Crystal  Symmetry  Method  Superconducting critical temperature Tc from the isotropic Eliashberg equations [K]  experiment
NiAs-type PtBi  P6_3/mmc, no. 194  isotropic Eliashberg theory in PBEsol  0.5  superconducting temperature 1.21 K (B8_1)
cubic LiScIrGe  F-43m, no. 216  isotropic Eliashberg theory in PBEsol  2.4  -
L12 NbZn3  -  isotropic Eliashberg theory in PBEsol  0.0  -
K2MgPb6  P-3m1  isotropic Eliashberg theory in PBEsol  1.8  -
tetragonal W2B  I4/m, no. 87  isotropic Eliashberg theory in PBEsol  5.2  W2B (I4/mcm): superconducting temperature 3.1 K
cubic Cu3AlS4  P-43m, no. 215  isotropic Eliashberg theory in PBEsol  0.0  -
ErNb3C4  P2/c  isotropic Eliashberg theory in r2SCAN  15.2  -
hexagonal Zr6IrBi2  P-62m, no. 189  isotropic Eliashberg theory in PBEsol  0.5  -